DFT results

- solid C20H40Cl2N4Si2 (SMILES CC(C)(C)N1C=CN(C(C)(C)C)[Si]1(Cl)[Si]1(Cl)N(C(C)(C)C)C=CN1C(C)(C)C), P21/c phase, molecular solid, 4 formula units in each primitive cell: PBE0-D4//rev-vdW-DF2 (remark: the same calculation in rev-vdW-DF2 missed its lab check on differences between like compounds) static sublimation energy without vibrational contributions 111.8 kJ/mol, latent heat of sublimation at 298 K, estimated by subtracting 2RT from the static energy 106.9 kJ/mol, D4 contribution to ΔE$_{sub}$ (static) 134.0 kJ/mol
- AlCl₃(s) → AlCl₃(g), layered C2/m phase, primitive cell with Z = 2: rev-vdW-DF2 (remark: this method missed its lab check on differences between like compounds; this functional's sublimation energies depend on the pseudopotentials) static sublimation energy without vibrational contributions 129.3 kJ/mol, ΔH$_{subl}$ at T = 298 K 125.0 kJ/mol
- solid Mo(C16H20)(Me)2 (C16H20 has SMILES CC(C)(c1ccc[cH-]1)C(C)(C)c1ccc[cH-]1), molecular crystal, sp. gr. P21/c, Z(primitive) = 4, assumed isotypic with the W analogue: r2SCAN-D4//rev-vdW-DF2 (remark: the same calculation in rev-vdW-DF2 missed its lab check on differences between like compounds) static sublimation energy without vibrational contributions 103.9 kJ/mol, latent heat of sublimation at 298 K, estimated by subtracting 2RT from the static energy 98.9 kJ/mol, D4 contribution to ΔE$_{sub}$ (static) 71.4 kJ/mol
- sublimation 1/2 Ga2(NEt2)2(tBu)2H2(s) → GaC8H20N(g), P21/c phase, molecular solid, 2 formula units in each primitive cell: PBE0-D4//rev-vdW-DF2 (remark: the same calculation in rev-vdW-DF2 missed its lab check on differences between like compounds) static sublimation energy without vibrational contributions 149.2 kJ/mol, latent heat of sublimation at 298 K, estimated by subtracting 2RT from the static energy 144.2 kJ/mol